DFT results

LiIr₂Sn (Fm3̄m, #225)
functional: DFT (r2SCAN)
phonon-limited resistivity at 300 K along the best direction in r2SCAN: 3.37 μΩ cm
ratio of the highest to the lowest resistivity by direction in r2SCAN: 1
phonon-limited resistivity at 77 K by Ziman's formula in r2SCAN: 0.63 μΩ cm
rise of the phonon-limited resistivity with temperature at 300 K in r2SCAN: 0.36 % per K
Drude lifetime of the electrons at 300 K in r2SCAN: 31.4 fs
plasma energy in r2SCAN: 6.80 eV

BaAg₂GeAs (I4mm, #107)
functional: DFT (r2SCAN)
phonon-limited resistivity at 300 K along the best direction in r2SCAN: 23.94 μΩ cm
ratio of the highest to the lowest resistivity by direction in r2SCAN: 1.04
phonon-limited resistivity at 77 K by Ziman's formula in r2SCAN: 5.00 μΩ cm
rise of the phonon-limited resistivity with temperature at 300 K in r2SCAN: 0.35 % per K
Drude lifetime of the electrons at 300 K in r2SCAN: 12.4 fs
plasma energy in r2SCAN: 4.04 eV

L12 HfPt₃
functional: DFT (r2SCAN)
phonon-limited resistivity at 300 K along the best direction in r2SCAN: 7.06 μΩ cm
ratio of the highest to the lowest resistivity by direction in r2SCAN: 1
phonon-limited resistivity at 77 K by Ziman's formula in r2SCAN: 1.37 μΩ cm
rise of the phonon-limited resistivity with temperature at 300 K in r2SCAN: 0.35 % per K
Drude lifetime of the electrons at 300 K: 129.2 fs
plasma energy in r2SCAN: 2.32 eV

YbCu₂Si₂ (I4/mmm, #139)
functional: DFT (r2SCAN)
phonon-limited resistivity at 300 K along the best direction in r2SCAN: 7.30 μΩ cm
ratio of the highest to the lowest resistivity by direction in r2SCAN: 1.24
phonon-limited resistivity at 77 K by Ziman's formula: 1.16 μΩ cm
rise of the phonon-limited resistivity with temperature at 300 K in r2SCAN: 0.385 % per K
Drude lifetime of the electrons at 300 K in r2SCAN: 26.1 fs
plasma energy in r2SCAN: 4.73 eV

PdH (R3m, #160)
functional: DFT (r2SCAN)
phonon-limited resistivity at 300 K along the best direction in r2SCAN: 28.88 μΩ cm
ratio of the highest to the lowest resistivity by direction in r2SCAN: 1.03
phonon-limited resistivity at 77 K by Ziman's formula in r2SCAN: 2.32 μΩ cm
rise of the phonon-limited resistivity with temperature at 300 K in r2SCAN: 0.444 % per K
Drude lifetime of the electrons at 300 K in r2SCAN: 3.6 fs
plasma energy in r2SCAN: 6.78 eV

Sr₂PtCuAs₂ (P6̄m2, #187)
functional: DFT (r2SCAN)
phonon-limited resistivity at 300 K along the best direction in r2SCAN: 25.92 μΩ cm
ratio of the highest to the lowest resistivity by direction in r2SCAN: 73.36
phonon-limited resistivity at 77 K by Ziman's formula in r2SCAN: 8.03 μΩ cm
rise of the phonon-limited resistivity with temperature at 300 K in r2SCAN: 0.35 % per K
Drude lifetime of the electrons at 300 K in r2SCAN: 9.7 fs
plasma energy in r2SCAN: 3.61 eV

ThPo (Pm3̄m, #221)
functional: DFT (r2SCAN)
phonon-limited resistivity at 300 K along the best direction in r2SCAN: 9.95 μΩ cm
ratio of the highest to the lowest resistivity by direction in r2SCAN: 1
phonon-limited resistivity at 77 K by Ziman's formula in r2SCAN: 2.08 μΩ cm
rise of the phonon-limited resistivity with temperature at 300 K in r2SCAN: 0.34 % per K
Drude lifetime of the electrons at 300 K in r2SCAN: 29.9 fs
plasma energy in r2SCAN: 4.06 eV

Zr₃TiSb₂ (P4̄m2, #115)
functional: DFT (r2SCAN)
phonon-limited resistivity at 300 K along the best direction in r2SCAN: 24.81 μΩ cm
ratio of the highest to the lowest resistivity by direction in r2SCAN: 2.68
phonon-limited resistivity at 77 K by Ziman's formula in r2SCAN: 4.69 μΩ cm
rise of the phonon-limited resistivity with temperature at 300 K in r2SCAN: 0.367 % per K
Drude lifetime of the electrons at 300 K in r2SCAN: 14.9 fs
plasma energy in r2SCAN: 3.24 eV